Simulation summary

At the ωB97M-V//ωB97X-D3(BJ) level, gaseous RuOF3 (name: trifluorooxoruthenium) shows a Ru 4d character of the vertically ionized orbital of 62 %, a F 2p character of the vertically ionized orbital of 32 % and a root-mean-square orbital radius r_rms of the electron removed by vertical ionization of 1.3 Å.

At the harmonic transition-state theory on optB88-vdW//rev-vdW-DF2 level, the reaction Ru(CH3C(O)CC(CH3)O)(acac)* → Ru(acac)* + CH3C(O)CC(CH3)O* on Al-terminated RuAl(100) (acac: acetylacetonate) (remark: the same calculation in rev-vdW-DF2 missed its lab check on barriers; the barrier may be far too high, as the path may not begin at the reactant's lowest pose) shows a log10(k_1/s⁻¹), forward step, T = 200 °C of -12.9, a log10(k_1/s⁻¹), forward step, T = 300 °C of -8.1, a log10(k_1/s⁻¹), forward step, T = 400 °C of -4.7 and a log10 of the reverse reaction rate per site in s⁻¹ at unit coverages and 300 °C of -5.4.

According to r²SCAN with semicore states, a Zn atom (bonded to 4 O at 1.93 to 2.10 Å) in amorphous In-Ga-Zn oxide (In:Ga:Zn = 2:1:2) (defect-free, quenched sample 2) (remark: such values missed their lab check; a learned potential made the glass) has a ⁶⁷Zn quadrupolar coupling constant C_Q of -17.7 MHz.

At the r²SCAN level, an O atom (neighbours Ga at 1.78 Å (which has 3 O), Ga at 1.82 Å (4 O); 2.78 Å from the defect) at an O vacancy holding two H (charge +1; as H2; the missing O was bonded to 2 Ga and 2 Zn; nearest metals Ga at 1.9 Å, Zn at 2.4 Å, Zn at 3.0 Å, Zn at 3.0 Å and Ga at 3.1 Å) in a-GaZnO (Ga:Zn = 1:1) (remark: not checked against measurements; a learned potential made the glass; this form is never the stable one in HSE06) shows a ¹⁷O isotropic hyperfine coupling constant of -49.4 MHz, a ¹⁷O hyperfine coupling A_xx (smallest-magnitude principal value) of -39.3 MHz, an intermediate-magnitude principal component of the oxygen-17 hyperfine interaction of -39.9 MHz and a ¹⁷O hyperfine principal value (largest in magnitude) of -68.9 MHz.

According to non-spin-polarized r²SCAN+rVV10//rev-vdW-DF2, CHCHCHC* → CCHCHC* + H* on IrAl(110) (remark: the same calculation in rev-vdW-DF2 missed its lab check; these minima needn't be the lowest) has a forward E_b with the local minimum just ahead of the TS on the path as initial state of 0.276 eV and a reverse reaction barrier, E_b,rev, from the minimum reached by downhill relaxation from the TS to the product side of 0.462 eV.

According to optB88-vdW//rev-vdW-DF2, CH* + O* → OH* + C* on the W(110) surface (remark: not checked against measurements) has a ΔE_r (each adsorbed species calculated separately) of 1.44 eV.

At the r²SCAN level, magnesium-site scandium in magnesium monoxide (charge +1) shows a Sc off-site displacement Δr of 0.00 Å.

At the DD-PBE0 on HSE06 geometries level, a defect pair of a vacant zinc site and oxygen-site nitrogen in zinc monoxide (charge -2, spin 1/2, about Cs symmetry, nucleus: Zn with 1 N at 1.91 Å and 3 O at 1.96 to 2.03 Å, 1.91 Å from the atom with the most spin) (remark: the isotropic part lacks core polarization) shows an a_iso(⁶⁷Zn) of -30.7 MHz and an axial component (A∥ − A_iso)/2 of the ⁶⁷Zn hyperfine tensor of 2.80 MHz.

At the r²SCAN level, Al at the symmetric tilt GB in hcp Ru with boundary plane (202̄1) and tilt axis [12̄10] (substituting for Ru, 1.39 solute atoms per nm²) shows a minimum Al–Ru separation of 2.69 Å, a Bader charge of the Al solute of 1.85 e and an increase in normal expansion over the pure, solute-free grain boundary of 0.01 Å.

According to transition-state theory on optB88-vdW//r²SCAN+rVV10, HfCl4 adsorbed on a full inhibitor layer of butylphosphonic acid (bound by BuPO3H2 + OH* → PC4H10O3* + H2O; 3.4 per nm²) on amorphous TiO₂ film surface with an areal OH density of 4.1/nm² (1.46 nm² cell, gas at 10 Pa) (remark: not checked against measurements; one patch of a glass that a learned potential made; with estimated vibrations) has a log10 θ_mol,eq (fractional, non-reactive) at 250 °C of 0.0.

According to r²SCAN on r²SCAN+rVV10 geometries, one NH3 molecule in amorphous sp²-BN (at one cell's lowest site, centred 2.39 Å from the nearest atom of the undisturbed glass, closest contact N to B 1.55 Å) (remark: not checked against measurements; the glass is a bond-switching model; bonds of the glass change; for the intact gas, which may also react with the glass; counted from a lower form of the glass) has a solution energy (relative to the free gas, negative if bound) of -2.96 eV.

According to r²SCAN, a Zn atom (bonded to 4 O; 3.96 Å from the defect) at an O vacancy holding one H (charge -1; as H on metal; the missing O was bonded to 4 In; nearest metals In at 1.9 Å, In at 2.4 Å, In at 2.7 Å, In at 2.9 Å and In at 3.5 Å) in In-Ga-Zn oxide (amorphous, 2:1:1 metal atomic ratio) (remark: not checked against measurements; a learned potential made the glass; it may ionize in a larger cell; metals trap two of the electrons, and in HSE06 such forms are almost never as stable as charge +1; without the cell's charged background, about 0.2 eV higher per unit of positive charge; with the core hole its sign may differ) has an initial-state zinc 1s core-electron binding energy minus its mean value in the film without defects of -0.23 eV and an initial-state ΔBE(Zn 1s) vs. the same atom without the defect of 0.26 eV.

At the PBEsol + non-self-consistent spin-orbit coupling level, a free-standing 0.45 nm thick (111) film of Pt (Fm-3m) (2 atomic layers, 300 K, current along [1-21]) (remark: not checked against measurements) shows a ballistic electrical conductance per unit transverse length of 10.2 G₀/nm, a Sharvin conductance per unit cross section G_Sh/A of 1.76 ×10¹⁵ S/m², a ballistic conductance per area normalized to the bulk value of 0.989 and a conductivity relative to bulk at the same constant relaxation time of 0.977.

According to DD-PBE0 on HSE06 geometries, a defect pair of hydrogen at an interstitial site and silicon-site phosphorus in sinoite (disilicon dinitride oxide) (charge +1, spin 1/2, about C1 symmetry, nucleus: P with 1 O at 1.55 Å and 3 N at 1.64 Å, part of the defect, 3.09 Å from the atom with the most spin) (remark: this charge is never the stable one; the isotropic part lacks core polarization) has an A_iso(³¹P) of 0.34 MHz and an anisotropic part of the ³¹P hyperfine tensor, (A∥ − a_iso)/2 of 1.19 MHz.

According to RPBE//rev-vdW-DF2, a Cp overlayer on the mixed Al/Co-terminated (110) face of CoAl (1.6 nm² cell) (remark: not checked against measurements; lies above a mixture of thinner and denser layers in rev-vdW-DF2) has an average formation energy per adsorbate with respect to CH₄ and H₂ gases, 3.8 adsorbates/nm² of 6.99 eV.

At the r²SCAN+rVV10 level, wurtzite ZnO with Li on 25% of the cation sites and Al on 25% of the cation sites (stress-free, one quasi-random Zn24Li12Al12O48 cell) (remark: not checked against measurements) shows a piezoelectrically stiffened longitudinal sound velocity along the c axis of 6.82 km s⁻¹.

According to r²SCAN, an O atom (bonded to 3 In and 1 Zn; 3.02 Å from the defect) at interstitial H (charge -1; as H on metal; nearest metals Zn at 1.5 Å, In at 2.2 Å, Zn at 2.5 Å, In at 2.6 Å and Zn at 2.8 Å) in amorphous In-Zn oxide (In:Zn = 1:2) (remark: not checked against measurements; a learned potential made the glass; usually not the lowest form at this charge; includes a lasting rearrangement of the glass; without the cell's charged background, about 0.2 eV higher per unit of positive charge; with the core hole its sign may differ) has an initial-state oxygen 1s core-electron binding energy minus its mean value in the film without defects of 0.29 eV and an initial-state ΔBE(O 1s) vs. the same atom without the defect of -0.09 eV.

At the transition-state theory on r²SCAN+rVV10 level, the reaction C4H10O3P* + H2 → BuPO3H2 + H* at a full inhibitor layer of butylphosphonic acid (bound by BuPO3H2 → PC4H10O3* + ½ H2; 5.4 per nm²) on bare Cu(111) surface (1.48 nm² cell, gas at 10 Pa) (remark: this method missed its lab check on layers' densities and losses; the saddle may be that of another motion; the top comes before the co-reactant splits) shows a log10(k_rev/s⁻¹) at 250 °C of 2.0 and a log10 of the reaction probability at 250 °C of -12.0.

According to r²SCAN (VASP), Zr substituting for Si at an extrinsic stacking fault (ESF) on (111) in elemental silicon (Fd3̄m) (charge 0) (remark: not checked against measurements; a lower structure may be missing) has an E_seg at the site nearest the fault plane, negative for binding of -0.521 eV and a Δγ per 1% of sites (dilute random solution estimate) of -21.4 mJ/m².

According to scalar-relativistic r²SCAN, a pair of neutral F and Ar atoms in vacuum (lowest electronic state found, spin-unrestricted) has a mean-square total spin ⟨S²⟩ at a distance of 1.4 Å of 0.75, a mean-square total spin ⟨S²⟩ at a distance of 1.5 Å of 0.75, a mean-square total spin ⟨S²⟩ at a distance of 1.6 Å of 0.75, a mean-square total spin ⟨S²⟩ at a distance of 1.8 Å of 0.75, a mean-square total spin ⟨S²⟩ at a distance of 2 Å of 0.75 and a mean-square total spin ⟨S²⟩ at a distance of 2.2 Å of 0.75.

According to RPBE on rescaled r²SCAN geometries, a free-standing 0.67 nm thick (110) film of Mo (Im-3m) (3 atomic layers, with 7.1 H atoms/nm² adsorbed in an ordered layer on the top face, 300 K, current along [1-1-1]) (remark: not checked against measurements) has a ballistic conductance per width G/W at -0.2 eV relative to the Fermi level of 11.3 G₀/nm, a ballistic conductance per width G/W at -0.1 eV relative to the Fermi level of 11.1 G₀/nm, a ballistic conductance per width G/W at +0.1 eV relative to the Fermi level of 12.3 G₀/nm and a ballistic conductance per width G/W at +0.2 eV relative to the Fermi level of 12.7 G₀/nm.

At the CCSD(T)//ωB97X-D3(BJ) level, the splitting of a free GaH₂F molecule into neutral GaH₂ and F fragments (remark: not checked against measurements) shows a BDE at 0 K of 5.74 eV.

According to r²SCAN on r²SCAN+rVV10 geometries, the reaction Hf-O + HCl → Hf-Cl + H-O of one molecule with one Hf-O bond in amorphous-phase HfO₂ (at one 2.12 Å bond picked as typical, with the attacked Hf bonded to 7 O, and the leaving O to 4 Hf at angles of 97°, 103° and 104° to the bond) (remark: the same calculation in r2SCAN+rVV10 missed its lab check on reaction energies; a learned potential made the glass; other bonds change too; the search is unsure in glasses with a metal; the molecule falls apart with no barrier; the attacked bond doesn't fully break; includes a lasting rearrangement of the glass) has a net reaction energy E_rxn (reference: molecule in vacuum and empty glass matrix, negative values favorable) of 2.29 eV.

According to r²SCAN-D4//ωB97X-D3(BJ), gaseous Co(CH3N(CH3)CH2CHN(CH3)CH3)Cl2 (remark: spin-contaminated) has an energy of the quintet relative to the triplet of 43.1 kJ/mol.

At the r²SCAN with HSE06 band edges level, vanadium (V, which isn't a vacancy) on Zr's site in ZrO2 (P42/nmc) (remark: less sure for a partly filled d or f shell; a charge may not be stable; the host's gap may be too narrow; this method missed its lab check) shows an ε(+1/0) − E_v of 3.00 eV, an E_c − ε(+1/0) of 2.71 eV, an ε(0/-1) − E_v of 3.12 eV and an E_c − ε(0/-1) of 2.58 eV.

At the HSE06-D3(BJ)//r²SCAN+rVV10 level, the reaction Al(py)2* + 3 F* → Al vacancy + AlF3(py)2(g) (py = pyridine) at a top Al atom (originally bonded to 4 F and 2 O) on amorphous AlOF (in a rebuilt form of the surface, 1.39 nm² cell) (remark: not checked against measurements; a state may be metastable; crowded by its periodic images; one site of one small amorphous model) shows an etch product desorption energy of 3.33 eV.

At the B2GP-PLYP-D3(BJ)//ωB97X-D3(BJ) level, the gas-phase dissociative ionization e⁻ + SiH2(NH2) → SiH(NH2) + H⁺ + 2 e⁻ (remark: not checked against measurements) shows a thermodynamic energy threshold E_thr at 0 K of 15.75 eV.

At the r²SCAN+rVV10 level, rearranged OH-terminated amorphous Al₂O₃ with 1.8 OH/nm² replaced by Cl (1.11 nm² cell) (remark: a rebuilt layer, which a real surface needn't reach; one patch of a glass that a learned potential made) shows a mean net atomic charge (Bader) before modification, surface Al that gains 1 added Cl neighbors of 2.58 e, a mean Bader charge of surface Al bonded to 1 added Cl, after modification of 2.57 e, an average backbond length to O before the modification for surface Al bound to 1 of the added Cl (intact backbonds only) of 1.795 Å and a mean bond distance from surface Al carrying 1 added Cl to its back-bonded O neighbors, intact bonds, after modification of 1.850 Å.

According to r²SCAN, an O atom (bonded to 1 In, 1 Ga and 1 Zn; 3.47 Å from the defect) at an O vacancy holding two H (charge +2; as one H on metal and a hydroxyl; the missing O was bonded to 3 In; nearest metals In at 1.8 Å, In at 2.3 Å, In at 2.3 Å, In at 3.2 Å and In at 3.6 Å) in amorphous In-Ga-Zn oxide (In:Ga:Zn = 10:1:1) (remark: such values missed their lab check; a learned potential made the glass) has an oxygen-17 quadrupolar coupling C_Q of 5.15 MHz and an EFG tensor asymmetry of 0.30.

At the scalar-relativistic Hartree-Fock level, a pair of neutral Cl and Ge atoms in vacuum (lowest electronic state found, classical scattering by the repulsive part of the potential, by centre-of-mass energy) (remark: not checked against measurements) shows a σ_m at 100 eV of 3.60 Å², a σ_m at 300 eV of 2.05 Å², a σ_m at 1000 eV of 1.03 Å² and a σ_m at 3000 eV of 0.495 Å².

According to r²SCAN+rVV10 on rescaled rev-vdW-DF2 geometries, the O_Sc defect 4.9 Å beneath the Al/Sc-terminated (111) surface of Al₃Sc (O relaxes off the site) (remark: the same calculation in rev-vdW-DF2 missed its lab check on pure metals) has a substitutional formation energy E_f (μ_O from gaseous H₂O minus H₂, μ_Sc from bulk solid Sc) of 1.93 eV.

According to r²SCAN, C14 Laves phase KAu2 (P63/mmc) (r2SCAN structure) has an average Fermi velocity of 9.81 ×10⁵ m/s.